First-principles data

compound	symmetry	theory	result
Ti<sub>2</sub>MnCo	P4/mmm, No. 123	r2SCAN	mean Fermi velocity 3.885 10⁵ m/s; largest spin moment on one atom 1.030 μB
SnGe<sub>2</sub>SeTe<sub>2</sub>	P3m1, No. 156	PBE	theoretical widest gap near the Fermi level 0.496 eV; theoretical gap between filled and empty levels 0.496 eV